When ordered RuAl2.25In0.75 (P2/m, #10) is calculated with PET-OMAD-S (machine-learned potential) (remark: doubtful: the cell and its end members may not have kept one structure), the energy of mixing ΔE_mix (reference states: RuIn3 and RuAl3, both in space group P42/mnm) is 30.88 meV/atom.